{"formula": "Ge4 Ta3 Zr2", "sg": "P21/c", "xc": "HSE12", "near-Fermi-level density of states (DOS, window half-width ≈ 0.4 eV) [states/eV per atom]": 0.271}
{"formula": "C2 In1 Sc4 Sn1", "sg": "P-6m2", "xc": "DFT-r2SCAN", "unit cell dimension a [Å]": 3.361, "unit-cell parameter c [Å]": 15.02}
{"formula": "KAsSe2", "sg": "Cc", "case": "I substituting for Se (site 2 of 4), 1 in 16", "xc": "B1WC", "remark": "doubtful", "calculated largest Eg near the Fermi energy [eV]": 1.110}
{"formula": "Pd8 Ta1 (100)", "sg": "I4/mmm", "case": "thickness t = 4.1 Å", "xc": "DFT-r2SCAN", "calculated bandgap [eV]": 0.0}
{"formula": "C1 Hf2 N4 Ti3 (110)", "sg": "I4mm", "case": "thickness t = 6.5 Å", "xc": "HSEsol", "remark": "doubtful: it includes the strain energy of another functional's geometry", "specific surface energy [J/m²]": 1.6}
{"formula": "AgZnGa", "sg": "P3m1", "xc": "DFT-PBEsol", "incompressibility [GPa]": 90}
{"formula": "B11 TiAu", "sg": "P4/nmm", "case": "Sn substituting for Ti, 1 in 16", "xc": "optB88-vdW", "remark": "doubtful: it includes the strain energy of another functional's geometry", "ΔE_sub [eV]": 1.3}
{"formula": "Cu1 Pt1 Ti2", "sg": "P4/mmm", "case": "neutral v_Cu center, 32-atom supercell, elemental reference states", "xc": "DFT-PBEsol", "formation energy [eV]": 1.9}
{"formula": "PbSn2Te3", "sg": "Immm", "case": "(100) surface, 9.0 Å film", "xc": "DFT-r2SCAN", "conduction band minimum below the vacuum level [eV]": 3.8}
{"formula": "Mo1 N3 Ta2", "sg": "P-6m2", "case": "neutral Mo_Ta center, 24-atom supercell, elemental reference states", "xc": "PET-OMAD-S (machine-learned potential)", "formation energy [eV]": 1.4}
{"formula": "Pd2 Te3", "sg": "R-3c", "case": "I_Te center, 1/18 substitution", "xc": "HSE12s", "near-Fermi-level density of states (DOS, window half-width ≈ 0.4 eV) [states/eV per atom]": 0.441}
{"formula": "In2 N6 Sc3 Y1", "sg": "P3m1", "xc": "DSH", "calculated largest Eg near the Fermi energy [eV]": 1.781, "calculated energy gap between occupied and unoccupied states [eV]": 1.781}
{"formula": "Mo1 Nb1 Se2 Te2", "sg": "Cm", "xc": "r2SCAN+D3(BJ)", "calculated bandgap [eV]": 0.0}
{"formula": "Al4 Co5 Ni1 Ta2", "sg": "I4/mmm", "xc": "N12", "formation energy from the elements [eV/atom]": -0.5}
{"formula": "Mg2 Rh1 Sr1", "sg": "Cmcm", "case": "Ca_Mg center, 1/16 substitution", "xc": "PET-OMat-S (machine-learned potential)", "ΔE_sub [eV]": 0.3}
{"formula": "MnGaB", "sg": "Cmmm", "case": "(110) surface, 5.5 Å film", "xc": "DFT-HSE06", "calculated bandgap [eV]": 0.0}
{"formula": "Al6 C3 N2", "sg": "R-3m", "xc": "TM", "calculated energy gap between occupied and unoccupied states [eV]": 0.000}
{"formula": "Hg3 Se1 Te2", "sg": "Imm2", "xc": "DFT-HSE06", "remark": "doubtful: it includes the strain energy of another functional's geometry", "formation energy from the elements [eV/atom]": -0.3}
{"formula": "Bi2 Po3", "sg": "R-3m", "case": "2D sheet, layer number N = 1", "xc": "PBEsol+D3", "E_vac − E_VBM [eV]": 4.8}
{"formula": "Hf1 In1 Sc2", "sg": "P4/mmm", "case": "Cd_Sc center, 1/16 substitution", "xc": "DFT-PBEsol", "ΔE_sub [eV]": 0.3}
{"formula": "Ag7 Ga2 Zn2 (010)", "sg": "Imm2", "case": "thickness t = 5.9 Å", "xc": "DFT-PBEsol", "work function [eV]": 4.3}
{"formula": "Ag1 As2 Au1 Ba2", "sg": "P-6m2", "case": "neutral v_Ag center, 24-atom supercell, elemental reference states", "xc": "DFT-HSE06", "remark": "doubtful: it includes the strain energy of another functional's geometry", "formation energy [eV]": 0.9}
{"formula": "Co1 Mo2 Ti3", "sg": "P4/mmm", "case": "neutral Ti_Co center, 24 atoms per supercell", "xc": "DFT-PBEsol", "remark": "doubtful", "net μ_spin per cell [μ_B]": 0.000}
{"formula": "Nb10 Ti1 (001)", "sg": "C2/m", "case": "thickness t = 6.2 Å", "xc": "DFT-PBEsol", "specific surface energy [J/m²]": 2.6}
{"formula": "Mg2ZrIr3", "sg": "Cmmm", "xc": "PET-OMAD-S (machine-learned potential)", "remark": "without LO-TO splitting", "top zone-centre optical mode [cm-1]": 361}
{"formula": "Ga1 Ru4 Ti5 (110)", "sg": "P4/mmm", "case": "thickness t = 6.5 Å", "xc": "DFT-PBEsol", "specific surface energy [J/m²]": 2.5}
{"formula": "MgIr2", "sg": "P63/mmc", "case": "neutral Ir vacancy (12-fold site), 36-atom cell, Ir-rich", "xc": "DFT-PBEsol", "formation energy [eV]": 1.3}
{"formula": "Ba1 Cu1 Mn1 Se3", "sg": "Cmcm", "case": "neutral Mn_Cu center, 36 atoms per supercell", "xc": "DFT-PBEsol", "near-Fermi-level density of states (DOS, window half-width ≈ 0.4 eV) [states/eV per atom]": 0.375, "electron spin polarization in an energy window around EF [%]": 80.99, "net μ_spin per cell [μ_B]": 30, "maximum site-projected spin moment [μ_B]": 3.919}
{"formula": "Ca2Au2PSb", "sg": "P3m1", "case": "S substituting for Sb, 1 in 9", "xc": "DFT-PBEsol", "near-Fermi-level density of states (DOS, window half-width ≈ 0.4 eV) [states/eV per atom]": 0.295}
{"formula": "Co4 Ta1 Zr1", "sg": "F-43m", "xc": "HISS", "near-Fermi-level density of states (DOS, window half-width ≈ 0.4 eV) [states/eV per atom]": 0.452, "electron spin polarization in an energy window around EF [%]": 41.75, "maximum site-projected spin moment [μ_B]": 1.826}
{"formula": "Cu2 O8 Pd3", "sg": "Imm2", "xc": "MACE-MPA-0 (machine-learned potential)", "atomic volume [Å3/atom]": 12}
{"formula": "Co1 Ga1 Zr4", "sg": "I422", "xc": "DFT-PBEsol", "incompressibility [GPa]": 124}